HISS predicts that V_C–Al_Si in 4H-SiC (C_h–Si_k site pair, total magnetization 1 μ_B (q = 0) and 0 μ_B (q = -1)) (remark: the spin is unsure; such barriers missed their lab check, and real ones can be far lower) has a classical capture barrier from the configuration-coordinate curves (electron capture at charge 0) of 0.08 eV, a Marcus capture barrier (electron capture at charge 0) of 0.03 eV and a Marcus capture barrier (hole capture at charge -1) of 2.11 eV.
DD-r2SCAN predicts that the point defect Ag_Al in AlN (N↑ − N↓ equivalent to 1 μB at q = -1 and 0 μB at q = -2) (remark: the carrier changes its orbital on the way; from an extrapolated curve; such barriers missed their lab check, and real ones can be far lower) has a classical capture barrier from the configuration-coordinate curves (hole capture at charge -2) of 1.62 eV.
r2SCAN predicts that V_O–Al_Hf in m-HfO2 (O site surrounded by 4 Hf atoms averaging 2.20 Å away, m_tot(q = 0) = 1 μB, m_tot(q = -1) = 0 μB, q = 0 not in its ground-state configuration) (remark: such barriers missed their lab check, and real ones can be far lower) has a classical capture barrier from the configuration-coordinate curves (electron capture at charge 0) of 0.02 eV and a Marcus capture barrier (electron capture at charge 0) of 0.02 eV.
r2SCAN predicts that the point defect Sr_Ga in monoclinic Ga2O3 (6-coordinate Ga site, mean Ga–O bond length 2.00 Å, spin-only moments 1 μB (charge +2) and 2 μB (charge +1)) (remark: the same atoms are lower as another defect; the spin is unsure; may be a broken-symmetry spin state; one charge would lose its carrier to a band; the host also self-traps holes; from an extrapolated curve; such barriers missed their lab check, and real ones can be far lower) has a classical capture barrier from the configuration-coordinate curves (hole capture at charge +1) of 0.32 eV and a Marcus capture barrier (hole capture at charge +1) of 0.31 eV.
DD-r2SCAN predicts that C on O's site in bixbyite In2O3 [Ia-3] (net spin 0 μB at charge +6 and 1 μB at charge +5) (remark: it has rearranged away from the named sites; one charge is never the lowest (negative U); an unsure charge correction; the host also self-traps holes; such barriers missed their lab check, and real ones can be far lower) has a classical capture barrier from the configuration-coordinate curves (hole capture at charge +5) of 0.29 eV.